| formula | symmetry | functional | remark | result |
|---|---|---|---|---|
| RhNiP | P4/nmm, #129 | LDA | doubtful: it includes the strain energy of another functional's geometry | formation enthalpy -0.74 eV/atom |
| MgCu₂I₄ | I4̄2m, #121 | GFN1-xTB (tight binding) | - | elastic stiffness constant C44 13.56 GPa; ν_VRH 0.271; vL (polycrystal) 2.687 km/s; polycrystalline shear wave velocity 1.506 km/s; ΘD (elastic) 155.6 K |